Relaxed structures from a DFT study of an Al vacancy near the interface of SiO2 on the polar faces of Al0.25Ga0.75N

They can include metastable forms and reference structures, such as a clean host or a free molecule. Learned potentials proposed many of the starting structures, and made any amorphous part.

A periodic cell (Al39Ga118H12N150O146Si66, charge -2, net moment 1 μB), relaxed in HSE06:
531
Lattice="11.0371 11.4701 0 -11.9201 11.4701 0 0.8757 -0.6175 24.9292" pbc="T T T"
N -2.992 7.172 0.525
N -9.172 8.835 0.451
N 2.313 8.83 0.455
N -3.412 18.642 0.47
N -6.851 11.062 0.604
N 4.632 11.058 0.582
N -2.069 4.156 0.69
N 3.303 5.711 0.72
N 0.166 6.442 0.71
N -6.06 7.933 0.705
N 5.433 7.926 0.685
N -2.507 15.618 0.681
N -5.673 16.357 0.74
N 2.86 17.178 0.726
N -0.27 17.907 0.711
N 7.795 10.32 0.843
N 5.802 16.358 0.753
N -1.154 21.031 0.842
N -1.098 1.133 0.931
N 1.042 3.391 0.854
N -0.72 9.556 0.852
N -3.692 10.325 0.876
N -10.03 11.885 0.874
N 1.451 11.882 0.87
N -1.54 12.596 0.933
N -4.688 13.37 0.876
N 6.792 13.372 0.868
N 3.699 14.155 0.947
N 0.601 14.855 0.85
N -7.777 14.159 0.954
Ga -7.383 9.3 1.234
Ga 4.105 9.295 1.221
Ga -3.881 16.872 1.242
Ga -1.615 19.179 1.23
Ga -0.316 4.697 1.349
Ga -3.446 5.397 1.274
Ga 1.928 7.027 1.275
Ga -1.179 7.707 1.253
Ga -4.259 8.513 1.334
Ga 7.231 8.506 1.298
Al -10.416 10.063 1.285
Al 1.06 10.059 1.281
Ga 6.358 11.552 1.349
Ga -8.168 12.317 1.329
Ga 3.313 12.31 1.32
Ga -0.757 16.16 1.343
Ga 1.489 18.498 1.275
Ga -2.458 2.392 1.413
Ga 2.797 3.968 1.429
Al 5.028 6.168 1.375
Al 9.498 10.853 1.434
Ga -5.124 11.555 1.373
Ga -2.898 13.857 1.414
Ga 2.355 15.432 1.43
Al 4.584 17.637 1.387
Al 0.6 1.655 1.465
Al -1.982 10.849 1.453
Al 0.16 13.117 1.462
Ga -6.003 14.637 1.504
Ga 5.471 14.634 1.503
N 1.982 7.009 3.249
N -1.193 7.715 3.221
N 7.174 8.478 3.241
N -7.36 9.225 3.227
N 4.12 9.223 3.208
N 1.114 9.976 3.192
N -3.872 16.913 3.226
N -1.63 19.187 3.203
N 0.676 21.45 3.198
N 0.639 1.644 3.322
N -0.297 4.69 3.287
N -3.433 5.445 3.252
N 5.018 6.213 3.27
N -4.309 8.481 3.273
N -2.02 10.789 3.318
N 9.462 10.794 3.3
N -5.136 11.555 3.314
N 6.344 11.557 3.291
N -8.181 12.323 3.292
N 3.297 12.319 3.28
N 0.196 13.108 3.318
N 8.546 13.876 3.348
N -0.739 16.154 3.282
N 4.577 17.685 3.282
N 1.545 18.48 3.254
N 2.819 3.994 3.357
N -2.934 13.87 3.35
N -6 14.671 3.41
N 5.478 14.674 3.408
N 2.378 15.463 3.357
Ga -2.072 4.209 3.937
Al 3.271 5.747 3.908
Ga 0.179 6.48 3.891
Ga -2.95 7.218 3.912
Al -6.043 7.983 3.878
Al 5.435 7.986 3.859
Al 2.397 8.755 3.882
Ga -0.678 9.495 3.876
Ga -3.803 10.271 3.93
Ga 7.674 10.273 3.899
Ga -6.894 11.018 3.93
Ga 4.585 11.015 3.92
Ga -9.959 11.797 3.878
Ga 1.521 11.788 3.879
Ga -1.581 12.587 3.937
Ga 9.895 12.593 3.93
Ga 3.693 14.117 3.95
Ga 0.602 14.898 3.948
Ga -2.517 15.675 3.925
Al -5.586 16.442 3.914
Al 5.891 16.44 3.931
Al 2.834 17.212 3.912
Ga -0.263 17.945 3.872
Ga -3.392 18.685 3.88
Al 1.956 20.225 3.886
Ga -1.125 20.968 3.857
Ga 1.042 3.439 3.952
Ga -4.697 13.341 3.975
Ga 6.78 13.342 3.965
Ga -7.788 14.127 3.954
N 3.243 5.75 5.799
N -6.047 8.021 5.782
N 5.432 8.021 5.761
N 2.423 8.733 5.79
N -0.683 9.503 5.813
N 7.647 10.308 5.841
N -9.965 11.809 5.816
N 1.509 11.798 5.809
N -5.574 16.434 5.8
N 5.901 16.437 5.819
N 2.809 17.22 5.807
N -0.234 17.912 5.838
N -3.373 18.705 5.822
N 1.981 20.204 5.806
N -1.126 20.978 5.8
N 1.01 3.445 5.876
N -2.017 4.215 5.873
N 0.206 6.448 5.852
N -2.935 7.241 5.857
N -3.837 10.303 5.878
N -6.866 11.004 5.887
N 4.614 11.002 5.867
N -1.586 12.574 5.863
N 9.895 12.582 5.859
N -4.714 13.303 5.903
N 6.767 13.311 5.887
N -7.794 14.118 5.887
N 3.689 14.113 5.876
N 0.57 14.904 5.871
N -2.463 15.678 5.865
Al 1.95 6.99 6.438
Ga 9.446 10.779 6.438
Al -0.718 16.155 6.448
Al 1.507 18.444 6.419
Ga -1.597 19.204 6.442
Ga 0.635 21.5 6.446
Ga 0.635 1.625 6.469
Ga 2.791 3.964 6.468
Al -0.276 4.699 6.472
Ga -3.381 5.458 6.531
Ga 5.021 6.236 6.479
Ga -1.15 7.739 6.485
Ga -4.284 8.5 6.506
Ga 7.2 8.506 6.46
Al -7.317 9.247 6.453
Al 4.151 9.25 6.458
Ga 1.084 10.017 6.476
Ga -2.021 10.769 6.462
Al -5.136 11.55 6.488
Al 6.341 11.554 6.466
Ga -8.207 12.309 6.482
Ga 3.267 12.301 6.485
Ga 0.196 13.076 6.477
Ga -2.919 13.858 6.459
Ga 8.552 13.869 6.456
Ga 5.468 14.647 6.497
Ga -6.008 14.655 6.487
Ga 2.357 15.418 6.455
Ga -3.826 16.929 6.511
Ga 4.588 17.709 6.507
N 1.959 6.964 8.317
N 4.203 9.219 8.35
N 6.363 11.577 8.332
N -0.719 16.126 8.326
N 1.512 18.426 8.316
N 0.675 1.577 8.404
N 2.821 3.915 8.397
N -0.273 4.663 8.351
N 5.074 6.216 8.447
N -1.173 7.759 8.42
N 7.185 8.477 8.402
N -7.278 9.224 8.362
N -10.382 10.092 8.404
N 1.094 10.079 8.409
N -2.015 10.753 8.388
N 9.467 10.765 8.372
N -5.143 11.568 8.377
N -8.232 12.349 8.431
N 3.23 12.352 8.409
N 0.221 13.036 8.409
N -2.928 13.846 8.372
N 8.554 13.862 8.364
N -6.039 14.688 8.434
N 5.439 14.688 8.44
N 2.386 15.384 8.38
N -1.613 19.227 8.38
N -3.425 5.436 8.475
N -6.397 6.239 8.491
N -4.324 8.474 8.461
N -3.869 16.908 8.46
Ga 9.888 12.587 8.94
Al -7.791 14.146 8.935
Al 3.687 14.127 8.946
Ga -0.298 17.917 8.924
Ga 1.964 20.224 8.907
Ga -2.04 4.162 9.037
Ga 3.279 5.701 9.036
Ga 0.169 6.466 8.974
Al 5.461 7.99 9.046
Ga -3.792 10.273 9.003
Ga 7.662 10.283 8.973
Ga -6.899 11.035 9.022
Ga 4.596 11.035 9.05
Al -9.949 11.839 9.045
Ga -1.59 12.558 8.977
Ga -4.697 13.371 9.016
Ga 6.785 13.362 9.035
Ga 0.613 14.842 9.032
Ga -2.487 15.626 9.009
Ga 2.86 17.139 9.029
Ga -1.112 20.992 9.032
Ga 1.045 3.386 9.058
Ga -2.935 7.233 9.115
Ga 2.421 8.769 9.055
Ga -0.648 9.528 9.117
Al 1.528 11.807 9.063
Al -5.591 16.416 9.127
Al 5.897 16.408 9.146
Ga -3.38 18.708 9.086
Al -6.031 7.997 9.154
N 9.886 12.601 10.839
N -7.821 14.181 10.767
N 3.64 14.21 10.777
N -0.251 17.94 10.843
N 1.936 20.155 10.841
N -2.025 4.1 10.948
N 0.177 6.442 10.89
N 5.688 7.781 10.944
N 2.284 8.648 10.904
N -3.777 10.288 10.917
N 7.73 10.294 10.896
N 4.651 11.186 10.904
N -1.613 12.583 10.876
N -2.472 15.566 10.916
N 0.998 3.278 11.01
N 3.212 5.701 11.014
N -2.934 7.234 11.047
N -6.938 11.015 11.007
N 1.541 11.836 10.987
N -9.917 11.851 11
N -4.658 13.37 10.96
N 6.869 13.416 10.966
N 0.563 14.774 10.968
N 2.787 17.193 11.003
N -3.312 18.698 11.025
N -1.056 21.032 11.026
N -6.118 8.074 11.142
N -0.644 9.575 11.078
N -5.589 16.368 11.09
N 5.884 16.401 11.099
Al 1.463 18.415 11.151
Al 1.895 6.972 11.257
Ga 9.477 10.832 11.369
Ga 3.368 12.405 11.385
Ga -0.268 4.667 11.548
Ga -2.015 10.811 11.518
Ga -5.111 11.57 11.506
Ga 6.347 11.6 11.527
Ga -8.108 12.462 11.487
Al 0.136 12.989 11.548
Al -2.889 13.829 11.54
Ga -0.702 16.124 11.507
Al 0.545 1.506 11.591
Ga 2.758 3.883 11.641
Al -7.516 9.323 11.645
Ga -10.285 10.044 11.555
Al 8.601 13.833 11.567
Ga -6.088 14.531 11.565
Ga 5.39 14.528 11.569
Ga 2.325 15.345 11.645
Ga -3.745 16.869 11.636
Ga -3.306 5.403 11.666
Ga -1.108 7.751 11.728
Ga -4.234 8.537 11.686
Ga 7.319 8.556 11.685
Ga 1.273 9.996 11.723
Ga -1.534 19.193 11.713
Ga 4.962 6.178 11.802
Ga 4.547 17.676 11.8
O -6.875 13.466 13.035
O 4.683 13.555 13.048
O 0.17 0.762 13.149
O -8.772 9.707 13.106
H 2.82 3.762 13.165
O -0.226 12.529 13.186
O 8.925 13.542 13.243
O -2.657 13.623 13.242
H 2.325 15.321 13.172
O -0.556 16.614 13.243
H -1.301 19.341 13.226
O -0.12 5.123 13.297
H -0.993 7.801 13.257
O -4.996 11.419 13.281
O 6.577 11.481 13.291
O -2.813 5.257 13.398
O 7.52 8.937 13.445
O -3.242 16.729 13.361
O -3.963 8.945 13.456
O 1.702 9.803 13.501
O 4.939 6.122 13.628
O 4.505 17.555 13.639
O -2.402 11.072 13.728
Si -1.644 12.591 13.941
Si -3.975 10.444 14.024
Si 9.831 12.458 14.012
Si 7.432 10.41 14.096
O 9.014 11.012 14.073
Si -1.427 5.253 14.209
Si -1.856 16.713 14.168
O 3.193 7.805 14.557
Si -6.748 13.78 14.637
Si 4.75 13.789 14.645
Si -8.464 9.294 14.693
Si 2.666 9.344 14.681
O -5.565 14.911 14.748
O 2.828 19.187 14.724
O 4 10.277 14.764
O 5.899 14.947 14.838
Si 4.056 6.488 14.926
O -7.087 10.077 14.924
Si 3.682 17.831 14.992
O 3.26 14.211 15.142
O -1.848 18.034 15.143
O 2.951 5.315 15.216
O -1.43 6.564 15.206
O -8.201 14.262 15.161
O -1.783 15.497 15.225
O -1.359 4.027 15.259
O 2.525 16.716 15.26
O -0.774 1.487 15.49
O 6.616 10.33 15.516
O -4.553 10.53 15.55
O -1.338 12.955 15.49
O -6.347 12.524 15.562
O 5.138 12.52 15.553
O 1.14 3.311 15.676
Si 5.11 10.916 15.749
O 0.681 14.726 15.725
Si 2.666 3.839 15.805
O -9.592 9.602 15.815
Si -6.098 10.958 15.843
Si 2.222 15.228 15.826
O -4.212 17.102 15.851
Si -0.414 2.985 16.009
O -3.762 5.611 15.955
Si -0.888 14.437 16.013
Si -4.851 15.597 16.036
O 1.899 9.422 16.11
Si 6.657 15.563 16.12
Si -3.006 18.162 16.24
Si -2.56 6.678 16.332
O 4.957 6.677 16.318
O -6.45 6.544 16.37
O 8.62 8.289 16.462
O -2.888 8.268 16.595
O -1.006 21.141 16.596
O -3.851 14.534 16.734
O 7.69 14.494 16.744
O -0.616 9.658 16.75
O -6.062 15.82 17.091
Si 0.508 20.89 17.138
O 5.493 15.728 17.241
Si 0.884 9.361 17.325
Si 9.455 9.421 17.274
O -6.555 10.598 17.346
O 4.633 10.575 17.264
O 2.921 3.883 17.38
Si -2.068 9.403 17.424
O 2.527 15.267 17.395
O 8.578 10.764 17.522
O -0.864 3.055 17.585
Si 5.518 5.841 17.619
O -1.361 14.543 17.576
O -2.94 10.75 17.689
Si 5.125 17.225 17.715
O -2.511 17.673 17.705
O -2.04 6.188 17.79
O 0.62 19.429 17.882
Si -2.421 2.964 18.074
O 0.931 7.906 18.078
Si -2.918 14.47 18.064
O -10.098 10.556 18.234
O 6.862 6.332 18.446
O 1.313 10.518 18.399
O -4.59 6.278 18.555
O 4.348 5.685 18.72
Si 3.106 4.643 18.764
Si 4.816 11.011 18.802
Si 7.949 11.499 18.846
O 8.38 13.045 18.84
Si 2.649 16.083 18.756
O 3.911 17.104 18.769
O -2.067 20.424 18.78
O -1.672 8.952 18.936
Si -6.577 11.027 18.898
O -3.126 13.097 18.87
Si -3.556 17.288 18.88
Si -3.076 5.766 18.959
O 6.37 11.366 18.98
Si -3.501 11.541 19.004
O -3.405 15.677 19.048
O 1.343 17.022 18.953
O -2.908 4.153 19.082
O 1.8 5.534 19.1
O -7.474 12.37 19.077
O 3.971 12.373 19.098
O -5.069 11.413 19.246
Si 0.901 18.55 19.241
Si 1.334 7.052 19.399
O 3.396 3.429 19.782
O -7.098 9.752 19.773
O 4.385 9.754 19.763
Si -10.294 11.108 19.758
O 2.874 14.902 19.825
Si 1.185 11.098 19.904
O 2.081 1.175 19.98
O 2.125 19.279 19.998
O 2.569 7.824 20.093
Si 9.887 9.87 20.12
O 1.616 12.647 20.073
Si -8.354 13.324 20.061
Si 3.102 13.327 20.093
O 8.561 10.77 20.165
O 11.119 10.91 20.16
O -3.071 18.005 20.24
O -0.396 18.395 20.221
O -2.604 6.463 20.333
Si -1.59 9.866 20.276
O -2.852 10.856 20.323
O 0.069 6.876 20.41
O -0.329 10.86 20.383
Si -8.265 9.108 20.701
Si 3.256 9.127 20.749
O -9.416 10.241 20.801
O 2.138 10.281 20.916
Si -1.787 18.626 21.006
Si -1.352 7.121 21.118
O -1.945 20.219 21.263
O -1.546 8.708 21.382
O -7.577 13.346 21.474
O 3.921 13.374 21.483
O -6.133 11.209 22.108
O 5.374 11.224 22.086
O -7.863 8.657 22.215
O 3.671 8.681 22.266
O -1.85 17.948 22.508
O -1.412 6.462 22.623
Si -6.676 12.631 22.585
Si 4.812 12.632 22.582
O 5.365 4.205 23.223
O -5.359 8.638 23.181
O 6.169 8.635 23.168
O 4.924 15.684 23.229
O 0.003 4.29 23.289
O 2.769 4.7 23.35
O 1.591 7.304 23.253
O -0.451 15.778 23.282
O 1.122 18.783 23.261
O -1.257 1.926 23.384
O -2.695 4.098 23.397
O -4.097 6.25 23.428
O -5.485 13.416 23.357
O -1.685 13.389 23.375
O 5.992 13.42 23.371
O -3.133 15.559 23.382
O 2.325 16.168 23.352
O -4.512 17.727 23.394
O 1.557 0.871 23.512
O 4.688 6.615 23.548
Ga -5.46 10.377 23.548
Ga 6.031 10.375 23.525
O 1.113 12.327 23.51
O -2.79 8.323 23.633
O 8.748 8.334 23.569
Si 2.726 8.374 23.569
O -1.15 10.334 23.647
O 10.349 10.35 23.63
O -3.715 10.902 23.6
O 7.777 10.906 23.575
O 4.224 18.091 23.561
Si 2.271 19.846 23.554
Ga 1.207 5.57 23.688
Si -2.549 6.74 23.732
O 2.015 9.847 23.708
O -9.445 9.865 23.686
O -7.792 12.141 23.732
O 3.691 12.115 23.714
Ga -4.896 15.185 23.724
Ga 6.58 15.191 23.734
Ga 0.766 17.04 23.69
Si -2.957 18.219 23.661
Si -1.262 3.468 23.805
Si 6.161 7.235 23.843
Si -1.7 14.931 23.796
Ga -0.188 0.594 23.885
Si 4.217 5.079 23.851
Si -5.339 7.24 23.863
Ga -0.632 12.048 23.886
Si 3.771 16.549 23.858
Si -2.619 9.851 24.041
Si 8.878 9.857 24.007
Si -9.19 11.417 24.048
Si 2.288 11.404 24.042
H 1.944 2.755 24.76
H 0.099 9.034 24.763
H -3.849 12.715 24.782
H 7.633 12.727 24.774
H 1.506 14.217 24.757
H -0.33 20.513 24.753
H -6.81 13.572 24.87
H 4.672 13.572 24.864
